First-principles data

α-cristobalite SiO2(101) surface with 4.9 single silanol groups/nm², reaction O-H* + GeF4 → O-GeF3* + HF (first ligand exchange), 1.63 nm² supercell
functional: r2SCAN+rVV10
remark: the saddle covers only part of the step
H-F distance at the transition state (a bond that the reaction forms): 1.56 Å
Ge-O distance at the transition state (a bond that the reaction forms): 1.82 Å
H-O distance at the transition state (a bond that the reaction forms): 1.06 Å
O-H distance at the transition state (a bond that the reaction breaks, shorter of two): 1.01 Å
O-H distance at the transition state (a bond that the reaction breaks, longer of two): 1.52 Å
Ge-F distance at the transition state (a bond that the reaction breaks): 1.83 Å